Calculated properties

Ga2Si2O7 (C2/m) (-2.4% uniaxial strain along [001]) was studied in RS-DDH, where its calculated band gap equals 6.77 eV.
HfTl₂Br₅I (I4mm) was studied in r2SCAN+rVV10, where its cell length a equals 7.353 Å, its c-axis lattice parameter equals 11.04 Å, its D_calc equals 6.197 g/cc and its mean nearest-neighbor separation equals 2.832 Å.
Ga3Al2P4Sb (R3m) (-0.75% biaxial strain in the (11-20) plane) was studied in HSE, where its optical absorption threshold at 10 per micron equals 3.011 eV, its reflectivity R(λ = 589 nm) equals 28.46 %, its n at 589 nm equals 3.287, its extinction coefficient at 589 nm equals 0.019, its n at 193 nm equals 1.813 and its extinction coefficient at 193 nm equals 2.973.
Sn₃GeSi₁₀ (R3m) was studied in r²SCAN, where its formation energy equals 0.12 eV/atom.
Within GW (G0W0@PBE), ZnMgTe₂O₈ (P2) is found to have a calculated band gap of 3.07 eV.
AlIn₄N₃As₂ (Cm) (uniaxially strained by +2% along [010]) was studied in HSE, where its electronic DOS in a window of about ±0.2 eV centered on the Fermi energy equals 0.037 states/eV per atom, its strain energy per atom equals 2.590 meV per atom and its uniaxial stress (tension positive) equals 2.332 GPa.
When Cs2UCl6 (P-3m1) is measured, the formation enthalpy is -476.7 kcal/mol (298 K, solution calorimetry). cesium hexachlorouranate(IV) (P3̄m1) was studied in r²SCAN, where its formation energy equals -2.29 eV/atom.
W3Ru2 (R-3m) was studied in MACE-MPA-0 (machine-learned potential), where its volume equals 15.5 Å^3/atom.